First-principles data

DFT-PBEsol gives Ta2Sr3O8 [R-3m] a calculated energy band gap of 4.1 eV.
HISS gives carbon ditelluride [Cmce] (P = 2 GPa) a calculated energy band gap of 0.0 eV.